At the r2SCAN level, Ag3TaS4 [#31] (remark: without LO-TO splitting) shows a highest zone-center phonon of 428 cm-1.
At the r2SCAN level, Cu3NbO4 [#121] (remark: has imaginary modes; without LO-TO splitting) shows a highest zone-center phonon of 698 cm-1.
According to r2SCAN, Bi2O2S [#164] (remark: without LO-TO splitting) has a highest zone-center phonon of 388 cm-1.
According to r2SCAN, marcasite-type RuP2 [Pnnm] (remark: without LO-TO splitting) has a highest zone-center phonon of 507 cm-1.